Task: estimate the HSE06-D3(BJ)//r²SCAN+rVV10 with a ωB97M-V cluster correction result for the etch step (*Ge)GeH2(OH) → *GeH + GeH(OH)(g) (GeH(OH) leaving) on Ge(111):H (1 H per top Ge) (cell area 1.25 nm²) (remark: r2SCAN+rVV10 missed its lab check on barriers).
Answer: reaction barrier height 1.90 eV and largest forward energy span between any two states of the reaction profile, including desorption 1.90 eV